First-principles data

At the GGA-PBEsol level, MgLaNS in P4/mmm (remark: doubtful: the gap is so narrow that the bands may be inverted) shows an average electron effective mass of 0.27 m_0.
According to r²SCAN, Cd3Hg2S4Te in Imm2 (remark: doubtful: the gap is so narrow that the bands may be inverted) has an average electron effective mass of 0.06 m_0.
At the GGA-PBEsol level, Ga5P3Se3 in Pmm2 shows an average electron effective mass of 0.20 m_0.
At the r²SCAN level, Rb2PdF2Cl2 in Pmm2 (remark: doubtful) shows an average electron effective mass of 1.57 m_0.
According to SG4, tripotassium orthovanadate (K3VO4) in Imm2 has an average electron effective mass of 0.71 m_0.
According to r²SCAN, BeZn4Se3Te2 in Imm2 has an average electron effective mass of 0.16 m_0.
At the r²SCAN level, PbSnSSe in Cm shows an average electron effective mass of 0.26 m_0.
At the r²SCAN level, In2SSe2 in Imm2 shows an average electron effective mass of 0.17 m_0.
According to vdW-DF3-opt2, NaAgGa2S4 in I-4 has an average electron effective mass of 0.19 m_0.
At the r2SCAN+rVV10 level, Ge3S5Se in R3 shows an average electron effective mass of 0.35 m_0.
According to LAK, TaRuP in F-43m has an average electron effective mass of 0.31 m_0.
At the GGA-PBEsol level, Cs2HgBr3Cl in Cm (remark: doubtful: it relaxed to a cell whose proportions differ from the given one's by over 8%) shows an average electron effective mass of 0.34 m_0.
At the HSE level, Ga4NSbPAs in I-4 shows an average electron effective mass of 0.08 m_0.
At the LDA+SOC level, NaCl-type sodium bromide (+2% [110] uniaxial strain) shows an average electron effective mass of 0.30 m_0.
At the GGA-PBEsol level, SrGeCl6 in Fm-3m shows an average electron effective mass of 0.46 m_0.
At the DFT-LDA level, Cs2SeF2Br4 in I4/mmm shows an average electron effective mass of 0.46 m_0.
According to r²SCAN, Ge2AlTaO6 in Pmm2 has an average electron effective mass of 0.41 m_0.
According to GFN1-xTB (tight binding), TiSi4C5 in I-4m2 (remark: doubtful) has an average electron effective mass of 5.24 m_0.
At the DFT-LDA level, Li2MgHgSb2 in P-4m2 (remark: doubtful: the gap is so narrow that the bands may be inverted) shows an average electron effective mass of 0.04 m_0.
At the r²SCAN level, Sr2AgP in R-3m shows an average electron effective mass of 0.28 m_0.
According to GGA-PBEsol, Mg2Hf2GeO8 in C2 (remark: doubtful) has an average electron effective mass of 0.55 m_0.
According to r2SCAN-L, Zn2HfSnO6 in R3 has an average electron effective mass of 0.31 m_0.
At the MS1 level, BaPtSO6 in P312 shows an average electron effective mass of 2.01 m_0.
According to TASK, LaGeNO2 in Imma has an average electron effective mass of 0.55 m_0.